First-principles data

optB88-vdW gives ZnGa2SnO6 (space group #164) a calculated bandgap of 0.00 eV.
Experiment gives unstrained Ga2O3 (C2/m) a band gap of 4.9 eV (direct). GW (G0W0 from r2SCAN) gives Rh2O3(II)-type Ga2O3 (uniaxial [001] strain of +2%, laterally clamped) a calculated bandgap of 4.39 eV.
Experimentally, Al0.5In0.5N (alloy, wurtzite, P63mc) has an optical gap of 2.56 eV (film, sputtered on sapphire, degenerate n-type 10^20-10^21 cm-3, Burstein-Moss shifted). SCAN+rVV10 predicts that AlInN2 (space group Pmn21) has a calculated bandgap of 1.46 eV.
WC gives Sr3Al2S6 (space group #139) a calculated bandgap of 0.00 eV.
HSE06 gives MgAuGaSe3 (space group #8) a calculated bandgap of 0.64 eV.
HSEsol predicts that LaEuPo2 (space group #123) (+1.5% [001]/[100] shear strain) has a calculated bandgap of 0.00 eV.
When CVMo (hexagonal) is measured, the band gap is 0 eV (a metal, no gap). HSE06 gives CVMo (space group P2/m) a calculated bandgap of 0.00 eV.
WC predicts that NaBaLaI6 (space group P3) has a calculated bandgap of 2.41 eV.
PBEsol predicts that BaFeO3 (space group #221) (biaxially strained by -1.5% in the (001) plane) has a calculated bandgap of 0.00 eV.
PBEsol gives LaPbSbO6 (space group #149) (at 20 gigapascals) a calculated bandgap of 2.54 eV.
HSE12s predicts that Pt4Pb (space group #87) has a calculated bandgap of 0.00 eV.
optB88-vdW gives Ca4GeTe5 (space group #79) a calculated bandgap of 1.67 eV.
r2SCAN+SOC gives Ta2W3Ge (space group #166) a calculated bandgap of 0.00 eV.
HSEsol+SOC gives W2VC2Si (space group #8) a calculated bandgap of 0.00 eV.
PBEsol gives Rb3TaTe2Po2 (space group #42) a calculated bandgap of 1.22 eV.
Measurements on MgSe (zincblende, F-43m) find a band gap of 4.0 eV. DSH predicts that NiAs-type MgSe has a calculated bandgap of 3.77 eV.